Computed values

crystal; symmetry; system; theory; remark; result
4H-SiC; P63mc; Al on Si's site next to vanadium (V, which isn't a vacancy) on Si's site, in its lowest form at each charge; HSE; not checked against measurements; "Ω_rel at q = 0 5.3 Å³; rate of change of formation energy with (001) in-plane biaxial tensile strain at charge 0 -175 meV/%; dE_f/dε for uniaxial stress ∥ [100] (ε > 0 in tension, q = 0, min. over orientations) -74 meV/%; strain sensitivity of the defect formation energy under [100] uniaxial tensile stress, signed maximum over orientations (q = 0) -66 meV/%"
monoclinic HfO2; P21/c; C on O's site next to W on Hf's site, in its lowest form at each charge; HSE; not checked against measurements; "Ω_rel at q = 0 -0.6 Å³; rate of change of formation energy with (001) in-plane biaxial tensile strain at charge 0 23 meV/%; strain coefficient of the formation energy for uniaxial stress along [100], tension positive, charge state q = 0 10 meV/%"